SrTiO3–SrHfO3 perovskite superlattice with (110) orientation, period of 1 + 1 cation planes, relaxed to zero stress
functional: r2SCAN+rVV10
remark: not checked against measurements
excess energy over a mechanical mixture of 0.5 perovskite SrTiO3 and 0.5 perovskite SrHfO3: 86.1 meV per formula unit